formula  symmetry  case  method  result
trigonal As2 Au1 La1 Zn1(11-20) surface  P3m1, No. 156  6.5 Å thick  DFT-r2SCAN  mean NN distance 2.589 Å; z_max − z_min of the slab's atomic positions 4.992 Å; shortest interatomic contact 2.423 Å
Ga4 Sc1 Ta2  -  (101)-oriented slab, slab thickness of about 13 Å, indexed in the ordered cell, Ga atoms nearest the surface replaced with In  DFT-PBEsol  mean NN distance 2.684 Å; geometric thickness (center to center of the outermost atoms) 11.69 Å; substituent–host NN distance in the slab 2.747 Å
Ag8 Cu1  -  (100)-oriented slab, ~9 Å thick ({731} of the parent cubic lattice), outermost Ag replaced by Au  DFT-PBEsol  mean NN distance 2.711 Å; geometric thickness (center to center of the outermost atoms) 8.392 Å; substituent–host NN distance in the slab 2.622 Å
tetragonal Ge2 Mo1 Si4 W2(110) surface  I4mm, No. 107  9.1 Å thick  DFT-r2SCAN  mean NN distance 2.534 Å; z_max − z_min of the slab's atomic positions 7.300 Å; shortest interatomic contact 2.440 Å
cubic Ta3 V1(110) surface  Fm-3m, No. 225  4.5 Å thick  DFT-r2SCAN  mean NN distance 2.596 Å; z_max − z_min of the slab's atomic positions 2.199 Å; shortest interatomic contact 2.565 Å
orthorhombic Si4 Ti1 Zr1(100) surface  Pmma, No. 51  7.2 Å thick  DFT-r2SCAN  mean NN distance 2.480 Å; z_max − z_min of the slab's atomic positions 5.780 Å; shortest interatomic contact 2.352 Å
MgSc2Zn  Fm-3m  (110) surface, 7.3 Å film  DFT-r2SCAN  mean NN distance 2.902 Å; z_max − z_min of the slab's atomic positions 5.692 Å; shortest interatomic contact 2.838 Å
Ag3O4  -  (010) film, about 9 Å thick, with N for the outermost O  DFT-PBEsol  mean NN distance 1.999 Å; geometric thickness (center to center of the outermost atoms) 7.712 Å; substituent–host NN distance in the slab 1.974 Å